Computed values

| Formula | Symmetry | System | Method | Mean NN distance [angstrom] | Film thickness measured between the outermost atomic centers [angstrom] | Smallest interatomic separation [angstrom] |
|---|---|---|---|---|---|---|
| monoclinic Ga3InP2As2 | Cm | (010)-oriented surface, 8.0 Å film | r2SCAN | 2.385 | 6.567 | 2.317 |